Simulation summary

At the LDA level, triclinic B2 Ga4 P3 Sb3 (P1) shows a ⟨dNN⟩ for Sb of 2.271 Å.